ZnGa4Al5 (space group P-1, No. 2), substitutional Sn on the Ga site (Sn(Ga)) (site 2 of 2), 1 in 20 | hybrid DFT (HSE06) | electronic density of states near the Fermi level (within about 0.4 eV): 0.323 states/eV per atom
Sr2AuAg3Al4 (space group P-4m2, No. 115) | hybrid DFT (HSE06) | electronic density of states near the Fermi level (within about 0.4 eV): 0.407 states/eV per atom
Fe2ZnAl (space group I-4m2) | r2SCAN+rVV10 | electronic density of states near the Fermi level (within about 0.4 eV): 0.511 states/eV per atom | spin polarization around the Fermi energy: -46.55 % | largest single-site spin moment (m_max): 2.667 Bohr magnetons
YSc4 (space group C2/m, No. 12), neutral Sc vacancy (V(Sc)), 30-atom cell | DFT (PBEsol) | electronic density of states near the Fermi level (within about 0.4 eV): 1.742 states/eV per atom
Mn2Fe3Ga3 (space group Pmmm, No. 47), neutral Fe vacancy (V(Fe)) (site 1 of 3), 32-atom cell | DFT (r2SCAN) | electronic density of states near the Fermi level (within about 0.4 eV): 0.556 states/eV per atom | spin polarization around the Fermi energy: -30.33 % | net spin magnetic moment per cell: 51.7 Bohr magnetons | largest single-site spin moment (m_max): 3.271 Bohr magnetons
IrPt2S6 (space group C2/m, No. 12), neutral S vacancy (V(S)) (next to 3 Pt), 27-atom cell | rVV10 | electronic density of states near the Fermi level (within about 0.4 eV): 0.455 states/eV per atom
ScPd6Sb (space group P4/mmm, No. 123), neutral O at an interstitial site (O(i)), 32-atom cell | r2SCAN+D3(BJ)-ATM | electronic density of states near the Fermi level (within about 0.4 eV): 0.399 states/eV per atom
La2FeZnO6 (space group R-3), Sr substituting for La, 1 in 8 | DFT (PBEsol) | electronic density of states near the Fermi level (within about 0.4 eV): 0.367 states/eV per atom | spin polarization around the Fermi energy: -96.11 % | net spin magnetic moment per cell: 9 Bohr magnetons | largest single-site spin moment (m_max): 1.805 Bohr magnetons